Q: What does PBEsol give for C3MgMo2 [P63/mmc, #194]?
A: The ΔEf is 0.14 eV/atom.

Task: estimate the r2SCAN result for AgCuO2 [C2/m].
Answer: ΔEf -0.48 eV/atom

Task: estimate the r2SCAN result for MgCd2In2As2Se2S [Imm2].
Answer: ΔEf -0.76 eV/atom

Task: estimate the r2SCAN result for GeSeS [Cc].
Answer: ΔEf -0.35 eV/atom

Q: What does r2SCAN+U give for Ni5O8 [P-1, #2]?
A: The ΔEf is -0.87 eV/atom.

Q: What does r2SCAN give for NiZn2 [Cmcm, #63]?
A: The ΔEf is -0.19 eV/atom.

Task: estimate the r2SCAN+rVV10 result for As4BaBe2Y2 [R-3m, #166].
Answer: ΔEf -1.09 eV/atom

Task: estimate the r2SCAN+rVV10 result for Be4GeTe5 [P3m1, #156].
Answer: ΔEf -0.35 eV/atom

Q: What does HSE06 give for In2AsP [P-4m2]?
A: The ΔEf is -0.34 eV/atom.

Task: estimate the r2SCAN+rVV10 result for Cd2HgSe4Zn [I-4, #82].
Answer: ΔEf -0.62 eV/atom

Task: estimate the HSE06 result for Ho4In2O9 [Cmc21, #36].
Answer: ΔEf -3.00 eV/atom

Task: estimate the r2SCAN+U result for Nb3V3O8 [P21/m].
Answer: ΔEf -2.46 eV/atom